Simulation summary

[LDA] CrB-type zirconium monosilicide (010) surface, 9.9 Å film (remark: doubtful: it includes the strain energy of another functional's geometry): surface energy = 2.38 J/m²
[PBEsol] B2 AuMg (110) surface, 16.1 Å film: surface energy = 0.96 J/m²
[PBEsol] Cd5S4Se (Imm2), (100) surface, 6.2 Å film: surface energy = 0.44 J/m²
[LDA] WC-type VN (P-6m2), (11-20) surface, 9.5 Å film: surface energy = 4.01 J/m²
[LDA] IrPdSi₂ (100) surface (Pmn2₁), 7.0 Å film (remark: doubtful: it includes the strain energy of another functional's geometry): surface energy = 2.32 J/m²
[PBE] F₂H₂K₂Mg (001) surface (I4/mmm), 19.9 Å film (remark: doubtful: it includes the strain energy of another functional's geometry): surface energy = 0.11 J/m²
[PBEsol] Na3VO4 (I-42m), (100) surface, 10.0 Å film: surface energy = 0.74 J/m²
[SevenNet-l3i5+D3(BJ) (machine-learned potential)] Li₂NbO₆Ta (112̄0) surface (R3̄), 10.3 Å film: surface energy = 1.25 J/m²
[SevenNet-0 (machine-learned potential)] VTiO4 (Cmmm), (010) surface, 13.0 Å film: surface energy = 0.36 J/m²
[r2SCAN] CaMgSi (Pnma), (010) surface, 11.0 Å film (remark: doubtful: it includes the strain energy of another functional's geometry): surface energy = 1.10 J/m²
[PBEsol+D3] MgS₄SeZn₄ (112̄0) surface (R3m), 7.8 Å film (remark: doubtful: it includes the strain energy of another functional's geometry): surface energy = 0.70 J/m²
[PW91] alpha-alumina (0001) surface, 4.4 Å film (remark: doubtful: it includes the strain energy of another functional's geometry): surface energy = 1.70 J/m² [expt.: Al2O3 (R-3c): mean surface energy = 1 J/m² (from equilibrium with liquid nickel, sessile drop)]